First-principles data

- ordered Mo0.25W0.75Co2 (P-4m2): r2SCAN meta-GGA total magnetic moment per atom 1.34 Bohr magnetons per atom
- V2Zn2Se3S3 (Pm): PBEsol+SOC total magnetic moment per atom 0.21 Bohr magnetons per atom
- MoVS2Te2 (R3m), using the WMoS2Te2 cell parameters: rev-vdW-DF2 total magnetic moment per atom 0.12 Bohr magnetons per atom
- MnCr2GeS6 (R3), R3 order with 38% unlike pairs: r²SCAN-L total magnetic moment per atom 1.03 Bohr magnetons per atom
- CrScNa2Se4 (P2/m), parallel spin configuration: r2SCAN meta-GGA total magnetic moment per atom 0.37 Bohr magnetons per atom
- Ir2CoSi4 (C2/m): optPBE-vdW total magnetic moment per atom 0.05 Bohr magnetons per atom
- USbAs (P4/nmm): WC total magnetic moment per atom 0.47 Bohr magnetons per atom
- Cr7LaO12 (Im-3): r2SCAN meta-GGA total magnetic moment per atom 1.05 Bohr magnetons per atom
- Ag2Co5Ir (Amm2), uniaxial strain ∥ [001]: +1%, transverse dimensions constant: HSE06 hybrid DFT total magnetic moment per atom 1.43 Bohr magnetons per atom
- CoRhTiGe (R3m): DFT (PBEsol) total magnetic moment per atom 0.00 Bohr magnetons per atom
- AgCo4Ni3 (P3m1), -2.25% biaxial strain in the (0001) plane: AM05 total magnetic moment per atom 1.02 Bohr magnetons per atom
- VRbBr3 (P6_3/mmc): DFT (PBEsol) total magnetic moment per atom 0.60 Bohr magnetons per atom
- Pd5FeSb (P4/mmm), uniaxially strained by -0.75% along [110]: HSEsol total magnetic moment per atom 0.00 Bohr magnetons per atom
- CuPt3Co3 (Cm), under +2.25% shear between [001] and [010]: r2SCAN meta-GGA total magnetic moment per atom 0.97 Bohr magnetons per atom
- VGaCu2S4 (I-4): LC-ωPBE total magnetic moment per atom 0.25 Bohr magnetons per atom
- CoPd5 (Cmmm), at 2.5 GPa: BLYP total magnetic moment per atom 0.60 Bohr magnetons per atom
- lead manganese tungstate (Pb2MnWO6) (Fm-3m): TASK total magnetic moment per atom 0.50 Bohr magnetons per atom
- V2Sc2O7 (C2/m), spins antiparallel between neighbouring (110) planes: HSE06 hybrid DFT total magnetic moment per atom 0.00 Bohr magnetons per atom
- Zn4NbMn (F-43m), using the TiNbZn4 cell parameters: r2SCAN meta-GGA total magnetic moment per atom 0.12 Bohr magnetons per atom
- FeSi-type chromium monogermanide, uniaxial strain ∥ [111]: +1.5%, transverse dimensions constant: r2SCAN meta-GGA total magnetic moment per atom 0.99 Bohr magnetons per atom
- CrFe2ZnN (P4/mmm): r2SCAN meta-GGA total magnetic moment per atom 1.16 Bohr magnetons per atom
- ordered Hf0.5Ti0.5Br3 (P-31m): rev-vdW-DF2 (remark: doubtful: the k-mesh, or the interpolation on it, may be too coarse) total magnetic moment per atom 0.07 Bohr magnetons per atom
- K2UF6 (P-62m): LDA+U total magnetic moment per atom 0.22 Bohr magnetons per atom
- plutonium disilicide (PuSi2) (Cmmm): r2SCAN meta-GGA total magnetic moment per atom 0.00 Bohr magnetons per atom
- Pt6MnCr (P4/mmm): DFT (PBEsol) total magnetic moment per atom 0.84 Bohr magnetons per atom
- Gd3SbO3 (C2/m), under 5 GPa pressure: HISS (remark: not the ground state) total magnetic moment per atom 3.00 Bohr magnetons per atom
- CeLi3Sb2 (P-3m1): MGGAC total magnetic moment per atom 0.17 Bohr magnetons per atom
- Ag2FeCuSb2O8 (P-4): r2SCAN meta-GGA total magnetic moment per atom 0.36 Bohr magnetons per atom
- Pd7Fe2 (Fmmm), in the ferromagnetic phase: BEEF-vdW total magnetic moment per atom 0.95 Bohr magnetons per atom
- Pt7Fe2 (P-31m), uniaxially strained by +1% along [0001]: MS2 total magnetic moment per atom 0.97 Bohr magnetons per atom
- AgCrTe4 (P2/m): HSE06 hybrid DFT total magnetic moment per atom 0.00 Bohr magnetons per atom
- Al6AgCo5 (Cmmm): r2SCAN meta-GGA total magnetic moment per atom 0.26 Bohr magnetons per atom